First-principles data

formula	symmetry	system	functional	remark	result
CsLuCdS<sub>3</sub>	Cmcm, no. 63	-	r2SCAN	-	mean atomic volume 28 Å3/atom
Rh<sub>3</sub>Co	P6<sub>3</sub>/mmc, no. 194	-	PBEsol	-	mean atomic volume 13 Å3/atom
AgRu	P4/mmm	-	vdW-DF2	-	mean atomic volume 17 Å3/atom
HfScZn<sub>4</sub>	P6<sub>3</sub>mc, no. 186	-	PBEsol	-	elastic modulus C<sub>33</sub> 200.5 GPa; elastic modulus C<sub>44</sub> 64.03 GPa; Poisson's ratio ν<sub>H</sub> in the Hill approximation 0.252; polycrystalline longitudinal sound velocity 4.800 km s⁻¹; polycrystalline shear wave velocity 2.764 km s⁻¹; Debye temperature Θ<sub>D</sub> from the average sound velocity 363.2 K
Al<sub>4</sub>GaP<sub>5</sub>	I-4, no. 82	using the Al<sub>4</sub>GaAs<sub>5</sub> cell parameters	HSE06	-	calculated VBM–CBM gap 2.5 eV
CaAu<sub>5</sub>Si<sub>2</sub>	Immm, no. 71	[010] axis strained uniaxially by -1%	rMS-RPBEl	-	electronic DOS in a window of about ±0.2 eV centered on the Fermi energy 0.309 states/eV per atom
LaMnSbO<sub>6</sub>	P312, no. 149	external pressure of 6 GPa	HISS	-	largest local magnetic moment (spin contribution) 2.768 μB
Ta<sub>3</sub>TiC<sub>2</sub>Pb<sub>2</sub>	P3m1, no. 156	-	HSE06	-	heat of formation -0.4 eV atom⁻¹
Ir<sub>2</sub>CoAl<sub>4</sub>	P4/mmm, no. 123	-	MACE-MPA-0 (machine-learned potential)	-	mean atomic volume 15 Å3/atom
Sr<sub>3</sub>PbSn<sub>2</sub>O<sub>9</sub>	P-3m1, no. 164	external pressure of 16 GPa	r2SCAN	-	calculated VBM–CBM gap 2.0 eV
MgHg<sub>2</sub>STe<sub>2</sub>	P3m1, no. 156	-	vdW-DF-cx	doubtful: so small a gap may close between the k-points	calculated VBM–CBM gap 0.0 eV
Hf3Ti3CoSeS	P-6	-	PBEsol	without LO-TO splitting	maximum zone-center phonon frequency (no LO-TO splitting) 303 1/cm
PdGa<sub>2</sub>F<sub>8</sub>	C2/m, no. 12	external pressure of 2 GPa	HSE06	-	calculated smallest valence-to-conduction band gap at the same k-point 2.839 eV
CoSnTe	P21/c	-	SevenNet-l3i5 (machine-learned potential)	without LO-TO splitting	maximum zone-center phonon frequency (no LO-TO splitting) 221 1/cm
Ru<sub>4</sub>Ag<sub>2</sub>CuNi<sub>5</sub>	Cm, no. 8	33% unlike-species pairs, Cm ordering	PBEsol+DMFT	-	calculated VBM–CBM gap 0.0 eV
CdBe<sub>2</sub>HgSe<sub>4</sub>	I-42m, no. 121	-	TPSS	-	calculated VBM–CBM gap 1.2 eV
La2Cu2O5	Pbam	-	PBEsol+DMFT	-	calculated VBM–CBM gap 1.0 eV
Li<sub>2</sub>CaMgCl<sub>6</sub>	R3, no. 146	-	SevenNet-l3i5 (machine-learned potential)	-	elastic modulus C<sub>44</sub> 14.50 GPa; Poisson's ratio ν<sub>H</sub> in the Hill approximation 0.299; polycrystalline longitudinal sound velocity 4.757 km s⁻¹; polycrystalline shear wave velocity 2.546 km s⁻¹; Debye temperature Θ<sub>D</sub> from the average sound velocity 301.4 K
Sr2Li2TiSe5	C2/m	-	SevenNet-l3i5 (machine-learned potential)	-	compression modulus 36 GPa
HfTi<sub>3</sub>Si<sub>2</sub>Ge<sub>2</sub>	Pm, no. 6	[001] axis strained uniaxially by +1%	r2SCAN	-	largest Si–ligand distance in the first coordination shell 2.796 angstrom; average Poisson strain -0.273 %
Na<sub>2</sub>LaInSe<sub>4</sub>	P2/m, no. 10	-	PBEsol	-	density ρ 4.941 g/cm³; ⟨d<sub>NN</sub>⟩ 2.887 angstrom; cell length a 7.138 angstrom; unit-cell parameter b 4.148 angstrom; c 7.398 angstrom; conventional-cell β 109.2 deg
MgAu<sub>5</sub>Ag<sub>2</sub>	I4/mmm, no. 139	-	PET-MAD-S 1.6 (machine-learned potential)	-	mean atomic volume 18 Å3/atom
YNi3B2	P6/mmm	-	HSE06	-	heat of formation -0.4 eV atom⁻¹
alpha-strontium metasilicate	-	[010] axis strained uniaxially by -1.2%	B3PW91	-	calculated smallest valence-to-conduction band gap at the same k-point 6.834 eV